CuSc2O4 in P2_1/c, #14 by r²SCAN+rVV10 => ρ_calc 4.68 g cm⁻³, energy relative to competing phases 48 meV atom⁻¹, cohesive energy 6.40 eV per atom
TaSbO5 in P-1, #2, NSP calculation by r²SCAN+rVV10 => ρ_calc 7.79 g cm⁻³, cohesive energy 5.96 eV per atom
BaCaSi4 in Pnma, #62 by LAK => ρ_calc 3.02 g cm⁻³, energy relative to competing phases 79 meV atom⁻¹
Y2HfSi in I4/mmm by r²SCAN => ρ_calc 6.14 g cm⁻³, energy relative to competing phases 309 meV atom⁻¹, cohesive energy 5.07 eV per atom, DOS(E_F) 0.47 per eV per atom
MgNiFeSnSe4 in P4mm by r²SCAN+rVV10 => ρ_calc 5.54 g cm⁻³, energy relative to competing phases 330 meV atom⁻¹, cohesive energy 3.58 eV per atom, DOS(E_F) 0.31 per eV per atom
epsilon carbide (Fe3C) by r²SCAN => ρ_calc 7.33 g cm⁻³, energy relative to competing phases 149 meV atom⁻¹, cohesive energy 5.25 eV per atom, DOS(E_F) 0.57 per eV per atom [experiment: Fe3C (cohenite, Pnma): density 7.68 g/cm³ (calculated from X-ray cell)]
BiSbF in P2_1/m, #11 by r²SCAN+rVV10 => ρ_calc 7.48 g cm⁻³, energy relative to competing phases 116 meV atom⁻¹, cohesive energy 3.15 eV per atom, DOS(E_F) 0.02 per eV per atom
Cu3SiTe in I4/mmm by r²SCAN+rVV10 => ρ_calc 6.89 g cm⁻³, energy relative to competing phases 125 meV atom⁻¹, cohesive energy 3.91 eV per atom, DOS(E_F) 0.32 per eV per atom
KCu2Cl4F in P2_1/c, #14 by r²SCAN+rVV10 => ρ_calc 3.18 g cm⁻³, energy relative to competing phases 30 meV atom⁻¹, cohesive energy 3.29 eV per atom
Mo9Si in I4_1/a, #88 by r²SCAN => ρ_calc 9.69 g cm⁻³, energy relative to competing phases 83 meV atom⁻¹, cohesive energy 5.58 eV per atom, DOS(E_F) 0.61 per eV per atom
CuAu2TiSe4 in P-3, #147 by r²SCAN+rVV10 => ρ_calc 6.79 g cm⁻³, energy relative to competing phases 198 meV atom⁻¹, cohesive energy 3.80 eV per atom, DOS(E_F) 0.61 per eV per atom
LaYb2N3 in P4mm, #99 by r²SCAN => ρ_calc 9.44 g cm⁻³, energy relative to competing phases 70 meV atom⁻¹, cohesive energy 5.21 eV per atom, DOS(E_F) 0.46 per eV per atom
MnFe2CoPt4 in P4/mmm, #123 by r²SCAN => ρ_calc 14.89 g cm⁻³, energy relative to competing phases 36 meV atom⁻¹, cohesive energy 5.39 eV per atom, DOS(E_F) 0.46 per eV per atom
Mn4IrCu3 in P4mm, #99 by r²SCAN => ρ_calc 9.47 g cm⁻³, energy relative to competing phases 68 meV atom⁻¹, cohesive energy 4.10 eV per atom, DOS(E_F) 0.31 per eV per atom
LaYNi2Te5 in Cmcm, #63 by r²SCAN+rVV10 => ρ_calc 7.39 g cm⁻³, energy relative to competing phases 222 meV atom⁻¹, cohesive energy 4.30 eV per atom, DOS(E_F) 0.27 per eV per atom
Zr2SnO6 in P21/c by r²SCAN+rVV10 => ρ_calc 6.19 g cm⁻³, energy relative to competing phases 30 meV atom⁻¹, cohesive energy 6.77 eV per atom